Computed values

Calculations on GdTbCl6 (C2) with r²SCAN+rVV10 yield a density of states effective mass of holes of 1.4 m₀, an effective DOS Nv (T = 300 K) of 4.2e+19 cm^-3, an energy offset ΔE to the next same-spin valence band of 0.21 eV and a magnitude of the VBM offset between spin channels of 0.13 eV.
With r2SCAN, we obtain for Na3GaB4O9 (P21/m) a number of electrons in occupied 4s states per Ga atom of 0.5, an occupied Ga 4s band center relative to the valence band maximum of -5.98 eV, a number of electrons in occupied 4p states per Ga atom of 0.8, an occupied Ga 4p band center relative to the valence band maximum of -3.69 eV, a number of electrons in occupied 2p states per B atom of 1.1 and an occupied B 2p band center relative to the valence band maximum of -4.83 eV.
With r2SCAN, we obtain for MnFe (P-3m1) a mean atoms-in-molecules (AIM) basin volume for Mn of 13.3 Å³ and a mean atoms-in-molecules (AIM) basin volume for Fe of 13.4 Å³.
With r²SCAN+rVV10, we obtain for C12H20Cl2PdS2 (P-1) an electron effective mass m* along a direction tilted 6° from the reciprocal axis b* of 1.1 m₀ and an effective mass mn* for electrons 3° away from the a axis of 5.1 m₀.
Calculations on AgVO3 (P21/m) with r²SCAN shifted to the HSE06 gap yield a static index of refraction (electronic only) of 2.12, a high-frequency dielectric constant ε∞ of 4.49, an index of refraction n for 589 nm light of 2.23, a long-wavelength birefringence of 0.149, a Δn(589 nm) of 0.142 and a photon energy at which the direct absorption coefficient reaches 1 μm⁻¹ of 3.02 eV.
With r2SCAN, we obtain for BaRh5As2 (Immm) a bandwidth of hyperbolic dispersion of 0.00 eV and an average interband contribution to Im(ε) in the 800–2500 nm range of 41.
With r²SCAN+rVV10, we obtain for (N2H5)4(P4O12) (P-1) an electron effective mass me* at 10° to [1−10] of 0.58 m₀, an electron effective mass me* at 5° to [110] of 0.96 m₀ and an electron m* at 11° relative to the a–b plane normal of 1.3 m₀.
Calculations on C15H10F5NO (Cc) with r²SCAN+rVV10 yield a volume of 10.0 Å³ per atom.
Calculations on Rb2NaOBr (P4/mmm) with r²SCAN + SOC yield a hole-band spin splitting of 0.00 meV, a valence-band spin-splitting strength αv of 0.00 eV Å, a conduction-band spin splitting Δc of 0.00 meV and a conduction-band spin-splitting constant α of 0.00 eV Å.
With r²SCAN shifted to the HSE06 gap, we obtain for FeGa2SeS3 (P1) an index of refraction at 589 nm for light polarized 40° from the c-axis of 2.34, a n(589 nm) at 22° from the b axis of 2.36 and a n(589 nm) at 18° from the a axis of 2.37.
With r2SCAN, we obtain for Fe2Ni3Rh4 (C2/m) a Drude plasma frequency of 4.69 eV, an rms Fermi velocity ⟨v_F²⟩^(1/2) of 3.50 ×10⁵ m/s, a ρλ of 9.33 ×10⁻¹⁶ Ω m², a ħω_p,min of 3.86 eV, a plasma frequency along the direction where it is highest of 5.80 eV and a product of bulk resistivity and mean free path (ρ0λ) along the optimal axis of 6.02 ×10⁻¹⁶ Ω m².
With r2SCAN, we obtain for Hf2Zr3Zn (P4/mmm) a position of the reflectivity dip of 440 nm and a reflectivity at the dip wavelength of 46 %.
With r2SCAN, we obtain for Li2MnUSe4 (P2/m) a computed band gap Eg of 0.49 eV.
Calculations on Tl3PO4 (P63) with HSE06 yield a computed lowest direct bandgap of 3.64 eV, a bandgap calculated with spin–orbit coupling (SOC) of 3.28 eV and a computed direct gap Eg,dir with spin-orbit coupling included of 3.56 eV.
Calculations on BaCe(PO4)2 (C2/c) with r2SCAN yield a nearest-neighbour bond length d(P–O) of 1.54 angstrom, a nearest-neighbour bond length d(Ce–O) of 2.31 angstrom and a nearest-neighbour bond length d(Ba–O) of 2.77 angstrom.
Calculations on AgSnBr3 (P21/m) with r²SCAN+rVV10 yield a m*e (∥ layers) of 0.43 m₀, a conduction-band density-of-states effective mass of 0.93 m₀, an effective density of states at the conduction band edge at 300 K of 2.3e+19 cm^-3, an energy difference between the first and second conduction bands of 0.02 eV, an effective mass of a hole (m*h) of 2.0 m₀ and a hole mass mh along the layers of 1.6 m₀.